Calculated properties

With PBEsol, we obtain for Ta substituting for Ca (11-fold site) in Ca2AuGe2 [C2/m] (1 in 12) an electronic DOS in a window of about ±0.4 eV centered on the Fermi energy of 0.320 states/eV per atom.
Calculations on tetragonal BaAlSiF (100) [P4/nmm] (film thickness 12.6 Å) with HSE06 yield an electron affinity (EA) of 3.1 eV.
With r²SCAN+D3(BJ), we obtain for monoclinic ordered In0.8Ga0.2P0.2Sb0.8 (010) [Cm] (film thickness 8.9 Å) a theoretical direct band gap of 1.250 eV.
Calculations on As substituting for Sn (site 3 of 4) in MgLa2Sn9 [P4/mmm] (1 in 18) with r2SCAN yield a ΔE_sub of -0.1 eV.
Calculations on a 2D slab of monoclinic TaSnS4 [C2/m] (5 layers thick) with rVV10 yield a cleavage energy of 0.4 J/m².
With r2SCAN, we obtain for tetragonal Rh2NiAl3 (110) [P4/mmm] (film thickness 4.2 Å) an average nearest-neighbor distance ⟨dNN⟩ of 2.486 Å, a distance between the top and bottom atomic planes of the slab of 2.148 Å and a minimum distance between any two atoms of 2.438 Å.
Calculations on a sheet of Sb6S4Se2Te3 [Cm] (1 layer) with LDA (remark: doubtful: it includes the strain energy of another functional's geometry) yield a heat of formation of -0.2 eV/atom.
Calculations on monoclinic ordered Sc0.75In0.25N [C2/c] with r2SCAN yield a unit cell dimension a of 11.12 Å, a cell length b of 6.440 Å, a cell parameter along the c axis of 5.579 Å, a density of 5.388 g/cm³, an average nearest-neighbor distance ⟨dNN⟩ of 2.232 Å and an interaxial angle β in the conventional cell of 109.4 degrees.